DFT results

Task: estimate the r²SCAN+rVV10 result for a supported W cluster (5 atoms) on clean TiO2(110) in the rutile structure (lowest in energy among the heaped or upright isomers) (remark: the program warned about an electronic state; depends on the slab's thickness).
Answer: shortest W-W bond length in the cluster 2.49 angstrom, shortest interatomic distance to O in the surface 2.04 angstrom, overall charge state of the cluster from Bader charge analysis 2.95 e, ms of the cluster (Hirshfeld, net) 0.2 Bohr magnetons and cluster adhesion energy referenced to the unrelaxed gas-phase cluster in its supported shape (positive means bound) 11.86 eV